Calculations on iodine atom on iridium (111) at a Me-amd precoverage of 2.5 per nm² (1.61 nm² cell, Me-amd: N,N'-dimethylacetamidinate) with rev-vdW-DF2 yield a shortest I-Ir distance (adsorbate I, surface Ir) of 2.74 Å.